{"formula": "SiO2", "sg": "P6222", "xc": "revPBE", "remark": "doubtful: it includes the strain energy of another functional's geometry", "formation energy [eV per atom]": -2.5, "observed": "SiO2 (alpha, P3121): formation enthalpy -910.94 kJ/mol, or -3.1471 eV/atom (298 K)"}
{"formula": "WSi3C4", "sg": "P3m1, trigonal", "case": "silicon-site aluminum (Al(Si)) (site 3 of 6), 5.56% Al-doped", "xc": "DFT-r2SCAN", "average DOS within approximately ±0.4 eV of the Fermi level [states/eV per atom]": 0.223}
{"formula": "ordered InSe0.75S0.25", "sg": "C2/m, monoclinic", "case": "atomically thin sheet, number of layers: 1", "xc": "PBE+D3(BJ)", "formation energy [eV per atom]": -0.4}
{"formula": "HfSnS3Se", "sg": "Cm, monoclinic", "case": "atomically thin sheet, number of layers: 1", "xc": "PET-OMAD-S (machine-learned potential)", "remark": "doubtful: it includes the strain energy of another functional's geometry", "formation energy [eV per atom]": -0.9}
{"formula": "Cd2ZnSSe2", "sg": "I-4m2, tetragonal", "xc": "r2SCAN+D3(BJ)", "formation energy [eV per atom]": -0.8}
{"formula": "rhombohedral BiI3", "sg": "R-3", "xc": "DFT (LDA)", "electron effective mass m* [m_e]": 0.54}
{"formula": "Si2GeC", "sg": "P-4m2, tetragonal", "xc": "DFT-PBEsol", "remark": "doubtful: the cell and its end members may not have kept one structure", "SiC–SiGe mixing energy (F-43m endmembers as reference) [meV/atom]": 406.1}
{"formula": "Bi5SbSe9", "case": "atomically thin sheet", "xc": "DFT-PBEsol", "average distance from each atom to its closest neighbor [Å]": 2.853, "thickness d from the bottommost to the topmost atom [Å]": 6.954, "length of lattice vector a [Å]": 7.095, "average distance from Bi to its 6 nearest neighbors [Å]": 2.948, "average distance from Sb to its 6 nearest neighbors [Å]": 2.892}
{"formula": "yttrium scandium indium nitride (YScIn2N4)", "sg": "Cm, monoclinic", "case": "indium-site lead (Pb(In)) (site 1 of 2), 12.5% Pb-doped", "xc": "DFT-PBEsol", "computed largest energy gap near the Fermi level [eV]": 0.589, "computed E_LUMO − E_HOMO [eV]": 0.000}
{"formula": "orthorhombic CaTiO3", "sg": "Pnma, orthorhombic", "case": "(100) surface plane, t_film = 5.4 Å", "xc": "SevenNet-l3i5 (machine-learned potential)", "E_surf [J/m²]": 0.8}
{"formula": "tantalum carbide (TaC)", "case": "slab cut parallel to the (001) plane, ≈9 Å thick, Ta → Nb substitution at the outermost Ta sites", "xc": "DFT-PBEsol", "average DOS within approximately ±0.2 eV of the Fermi level [states/eV per atom]": 0.415}
{"formula": "Sc2AlGaN4", "sg": "Cm", "xc": "RPBE", "remark": "doubtful: it includes the strain energy of another functional's geometry", "formation energy [eV per atom]": -1.0}
{"formula": "monoclinic WP2", "case": "(100) surface plane, t_film = 11.1 Å", "xc": "DFT-PBEsol", "work function φ [eV]": 4.7}
{"formula": "InBi intermetallic", "sg": "P4/nmm, tetragonal", "case": "(001) surface plane, t_film = 14.6 Å", "xc": "PW91", "remark": "doubtful: it includes the strain energy of another functional's geometry", "E_surf [J/m²]": 0.2}
{"formula": "BaSb2O6", "sg": "P-31m, trigonal", "xc": "PBE0@PBE", "computed direct band gap [eV]": 5.319}
{"formula": "ordered ZrNCl0.5Br0.5", "sg": "R3m, rhombohedral", "case": "atomically thin sheet, 2 monolayers", "xc": "PBE+D3(BJ)", "average distance from each atom to its closest neighbor [Å]": 2.364, "thickness d from the bottommost to the topmost atom [Å]": 15.87, "average layer spacing d_avg [Å]": 9.472}
{"formula": "TaPtS3Se", "sg": "P3m1, trigonal", "case": "sulfur-site chlorine (Cl(S)) (site 2 of 3), substitution level 1/12", "xc": "PET-MAD-S 1.6 (machine-learned potential)", "remark": "doubtful: it includes the strain energy of another functional's geometry", "energy of substitution [eV]": 0.5}
{"formula": "tungsten molybdenum silicide (WMo2Si6)", "sg": "C222, orthorhombic", "case": "(001) surface plane, t_film = 19.6 Å", "xc": "DFT-PBE", "computed E_gap [eV]": 0.0}
{"formula": "hafnium tin oxide (HfSnO4)", "sg": "P2_1/m, monoclinic", "case": "(010) surface plane, t_film = 7.0 Å", "xc": "DFT-PBE", "E_surf [J/m²]": 1.0}
{"formula": "ordered Mg0.5Cd0.5Se0.75S0.25", "sg": "Cm, monoclinic", "xc": "PBE+D3(BJ)", "computed E_gap [eV]": 1.6}
{"formula": "HfPt2SSe5", "sg": "Cm", "case": "sheet, 2 layers", "xc": "HSE06@PBE", "remark": "doubtful: the cells may differ in a second way, such as a distortion that only some of them made, so their differences needn't come from the stated change", "computed E_gap [eV]": 1.1}
{"formula": "ordered Mg0.5Hg0.5I2", "sg": "P2_1/m, monoclinic", "xc": "PBEsol+D3(BJ)", "computed direct band gap [eV]": 1.586}
{"formula": "fcc Cu", "case": "(111) surface plane, t_film = 12.4 Å", "xc": "DFT-PBE", "work function φ [eV]": 4.9, "observed": "work function 4.94 eV (fcc, single crystal, (111) face, photoemission)"}
{"formula": "Sn3SiGe2O12", "sg": "P2, monoclinic", "xc": "DFT-PBEsol", "electron effective mass m* [m_e]": 0.46}